First-principles data

- C2H6Hg2O6S2 (C2/c), at 6 GPa: HSE06+D3 conduction-band effective mass 0.77 m_0
- orthorhombic Cd3Hg2S5 (Imm2), +0.75% (001) biaxial strain: r²SCAN conduction-band effective mass 0.09 m_0
- HfMo2Se8 (P-3m1): MVS conduction-band effective mass 0.71 m_0
- C2H10N2O5 (P21212), +2.4% biaxial strain in the (100) plane, other dimensions held: r²SCAN+D3(BJ) conduction-band effective mass 1.83 m_0
- TlAuCdS2 (P2/c): HLE17 conduction-band effective mass 0.56 m_0
- SrHOCl (P63mc), +2.25% biaxial strain in the (11-20) plane: GGA-PBEsol conduction-band effective mass 0.40 m_0
- tetragonal NaBeSb (P4/nmm): MS2 conduction-band effective mass 0.33 m_0
- tetragonal RbLiHgSe2 (I-4m2): r²SCAN conduction-band effective mass 0.17 m_0
- monoclinic K2TaNbO6 (Cm), +2% [001] uniaxial strain: WC (remark: doubtful) conduction-band effective mass 0.58 m_0
- monoclinic POF (P2_1): HSE06+D3 conduction-band effective mass 1.30 m_0
- orthorhombic Ag2ZnCl4 (Aem2): vdW-DF2 conduction-band effective mass 0.35 m_0
- C4H6 (C2/m), -2.25% biaxial strain in the (001) plane: r²SCAN+D3(BJ) (remark: doubtful) conduction-band effective mass 0.66 m_0
- C12H16CdN2S8 (C2/m), +1.6% biaxial strain in the (010) plane, other dimensions held: r²SCAN+D3(BJ) conduction-band effective mass 1.95 m_0
- C20H16Br2 (P-1), at 4.5 GPa: r²SCAN+D3(BJ)+SOC conduction-band effective mass 1.14 m_0
- anatase hafnium oxide: optB88-vdW conduction-band effective mass 0.60 m_0
- C4Cl3CoO4Ge (R3), at 2 GPa: TASK conduction-band effective mass 2.54 m_0